Computed values

1. a single Ru adatom at an A step (with a square microfacet), with Si in every third site of its edge, of Ru(0001): r2SCAN+rVV10 (remark: functionals disagree on its spin; the slab's magnetism may be an artefact; the added element's arrangement is assumed) energy at the step's foot relative to the terrace -1.153 eV
2. Al/Al(111), single adatom at an A-type step with alternating Al and In edge atoms: RPBE (remark: the adatom is metastable, as it's lower once it enters or rearranges the surface; the added element's arrangement is assumed) energy at the step's foot relative to the terrace -0.445 eV
3. lone Al adatom on stepped Zn(0001) at the B step (triangular microfacet): GGA-PBEsol (remark: the adatom is metastable, as it's lower once it enters or rearranges the surface) energy at the step's foot relative to the terrace -0.689 eV
4. lone Sb adatom on stepped Ir(111) at the B step (triangular microfacet): RPBE energy at the step's foot relative to the terrace -0.465 eV
5. a single Sn adatom at a B step (with a triangular microfacet) of Pd(111): GGA-PBEsol (remark: the program warned about an electronic state) energy at the step's foot relative to the terrace -0.875 eV
6. single Pt adatom at an A step (with a square microfacet) of Ag(111): RPBE (remark: the adatom is metastable, as it's lower once it enters or rearranges the surface) energy at the step's foot relative to the terrace -0.770 eV